Simulation summary

With RPBE//rev-vdW-DF2, we obtain for F/Rh(100) adlayer system with atomic F (1.16 nm² of surface per periodic cell) a mean reaction energy per adsorbate for forming the adlayer from F<sub>2</sub>(g), at 17.2 nm⁻² of -1.71 eV and a mean reaction energy per adsorbate for forming the adlayer from F<sub>2</sub>(g), at 18.1 nm⁻² of -1.57 eV.

Calculations on one H2O molecule in amorphous GeS<sub>2</sub> network (bottleneck of one cell, d(center–nearest atom) = 2.58 Å in the unperturbed host, guest–host d<sub>min</sub> = 2.44 Å for H···S) with PBE0-D3(BJ) on r2SCAN+rVV10 geometries (remark: not checked against measurements; a learned potential made the glass; what the saddle joins is unconfirmed; the barrier is only a lower bound for its path; one of the path's saddles is unconfirmed, so the barrier may be too low; a lower path may be missing) yield an E<sub>a</sub> for permeation (highest transition state on the easiest route through the glass vs. the free gas) of 0.21 eV and an energy barrier for diffusion along the easiest path through the glass (highest point minus lowest-energy site) of 1.62 eV.

With DFT-r2SCAN, we obtain for Zn_i in amorphous Zr<sub>2</sub>Al<sub>2</sub>O<sub>7</sub> (charge state +2, averaged over cells) (remark: a learned potential made the glass) a Bader charge of Zn at the highest-energy point of the migration path of 1.31 e, a transition-state total magnetic moment for migration of 0.0 μ_B, a NN distance of Zn (migration transition state, TS) of 1.90 Å and a network deformation energy of the glass in the activated state of the diffusion hop of 3.11 eV.

With DFT-HSE06, we obtain for substitutional Hf on an In site near the amorphous HfO<sub>2</sub>/amorphous In<sub>2</sub>O<sub>3</sub> interface (within a-In<sub>2</sub>O<sub>3</sub>, 3.0 Å beyond interface 1, first shell of 6 O) (remark: one site in one model; a metastable level; the glass itself may hold the carrier) a trap energy E<sub>T</sub> − E<sub>V</sub> for the +2/+1 transition, with respect to the a-In<sub>2</sub>O<sub>3</sub> valence band of 0.51 eV, an energy from the +2/+1 transition level up to the amorphous In<sub>2</sub>O<sub>3</sub> CBM of 1.53 eV, a trap energy E<sub>T</sub> − E<sub>V</sub> for the +2/+1 transition, with respect to the a-HfO<sub>2</sub> valence band of 0.76 eV and an energy from the +2/+1 transition level up to the amorphous HfO<sub>2</sub> CBM of 4.79 eV.

Calculations on interstitial As in Mg3CdTe4 (P-43m) (an ordered alloy) with DD-RSH-CAM (remark: a lower state may be missing; a further charge may be stable; this method missed its lab check) yield a lowest thermodynamically stable charge state of -1 e.

With DD-r2SCAN, we obtain for a defect pair of a substitutional Y impurity at the Hf site and H in an interstitial position in HfSiO<sub>4</sub> (I4<sub>1</sub>/amd, tetragonal) (energetically preferred configuration in each charge state) (remark: the supercell may bias an open shell's anisotropy; not checked against measurements) a lowest principal value of the elastic dipole tensor for q = +1, E<sub>F</sub> = E<sub>VBM</sub> (positive = expansive) of 15.4 eV, an intermediate principal component of the defect elastic dipole in charge state +1, Fermi energy at the valence-band maximum, positive for a defect that expands the host of 16.8 eV and a maximum eigenvalue of the elastic dipole tensor P<sub>ij</sub> for q = +1 and E<sub>F</sub> = E<sub>VBM</sub> (positive = expansive) of 18.8 eV.

With rev-vdW-DF2, we obtain for an ordered monolayer of the alcohol C4H10O (R-OH → RO* + H*, R = butyl, H* on a surface anion) on α-Al<sub>2</sub>O<sub>3</sub> (surface orientation (1-102), no adsorbates) (areal density 4.11 nm⁻², 1-molecule supercell) a no. of gauche bonds in tails of 0 per cell, a number of adsorbate–surface bonds averaged over the molecules of 1 per molecule and an adsorbate–substrate bond distance r(O–Al) of 1.83 Å.

With optB88-vdW//rev-vdW-DF2, we obtain for bond scission in adsorbed C<sub>2</sub>H<sub>6</sub> to give 2 CH<sub>3</sub>* on Ir(100) (remark: not checked against measurements) a ΔE<sub>rxn</sub> (species adsorbed separately) of -0.07 eV.